With r2SCAN, we obtain for delafossite InCuO2 a ΔEf of -1.35 eV atom⁻¹.